Formula, Space group, Case, Method, Surface formation energy [J m-2]
Hf2Ni2Pd, "P4/mbm, no. 127", "(001) surface, treated as non-magnetic", DFT-r2SCAN, 2.23
La3Ti2N6, "I4/mmm, no. 139", (001) surface, DFT-r2SCAN, 1.08